Si0.5Ge0.5(100), with OH on each dimer's Si and H on its Ge, on alternate sides of the row, Xe atom (no bond to the surface) of reacted XeF2 (split into Xe (with no bond to the surface), F (on Ge) and F (on Si)), coverage 0.82 per nm² | r2SCAN ΔSCF on r2SCAN+rVV10 geometries (remark: its lab check passed, but had no case like this; one random arrangement of the alloy; other products may be lower) | E_B(Xe 3d5/2) (adsorbate-free surface E_vac = 0, calibrated to one experimental line): 675.35 eV